Simulation summary

According to PBEsol, Co segregated at the Σ3 (111)[1-10] symmetric tilt grain boundary in fcc Ir (one solute atom per 0.77 nm²) (remark: the same calculation in r2SCAN missed its lab check) has an E_seg at the most favorable segregation site, relative to a substitutional site in bulk Ir (negative if bound) of -0.14 eV.